Calculated properties

Task: estimate the SevenNet-0 (machine-learned potential) result for Ni12AlSi3 (space group P4/mmm, tetragonal).
Answer: formation energy per atom -0.45 eV/atom

Task: estimate the MS-PBEl result for K2HfTaO6 (space group P4/mmm, tetragonal).
Answer: density of states within about 0.2 eV of the Fermi energy 0.546 states/eV per atom

Q: What does vdW-DF give for Zr2PdAu3 (space group P4mm, tetragonal)?
A: The density of states within about 0.2 eV of the Fermi energy is 0.478 states/eV per atom.

Q: What does evGW@r2SCAN give for Mg2Cd4Se2S3Te (space group Cm, monoclinic) (+1.8% shear strain between [100] and [010])?
A: The calculated minimum direct band gap is 2.456 eV.